Calculated properties

Q: What does hybrid DFT (HSE06) give for C_Ge-V_Ge in diamond-cubic Ge (at the measured lattice, charge -2, spin 1, about Cs symmetry, nucleus: Ge with 4 Ge at 2.44 to 2.48 Å, 3.55 Å from the atom with the most spin, mean of 2 alike) (remark: the isotropic part lacks core polarization)?
A: The ⁷³Ge principal hyperfine coupling constant of smallest magnitude is -5.90 MHz, the ⁷³Ge A-tensor principal component (second largest in magnitude) is -6.03 MHz and the principal component of A(⁷³Ge) with the largest absolute value is -10.3 MHz.